- F-43m CuCl(100) on Pna21 CdP2(100): r²SCAN+rVV10 work of separation 0.810 J/m², shortest distance across 2.19 Å, interface dipole 1.53 eV
- InGaAs (In fraction 0.4375)/InAlP (In fraction 0.25) interface, (001) orientation, at the in-plane lattice constant of In₀.₂₅Ga₀.₇₅As: HSE06 with spin–orbit coupling electron barrier from the first layer into the second 0.339 eV, hole barrier from the first layer into the second 0.755 eV, calculated first layer's gap 0.747 eV, calculated second layer's gap 1.84 eV